Computed values

We ran r2SCAN on Ti₃NbB₄ (Pm) and found that its mean imaginary dielectric constant ε₂ due to interband transitions at wavelengths of 800 to 2500 nm is 17.
We ran r2SCAN on HfAu₈ (I4/mmm) and found that its mean imaginary dielectric constant ε₂ due to interband transitions at wavelengths of 800 to 2500 nm is 49.
When Hf6CO (P-31c) is calculated with r2SCAN, the mean imaginary dielectric constant ε₂ due to interband transitions at wavelengths of 800 to 2500 nm is 36.
When Sc₄CS (Imma) is calculated with r2SCAN, the mean imaginary dielectric constant ε₂ due to interband transitions at wavelengths of 800 to 2500 nm is 22.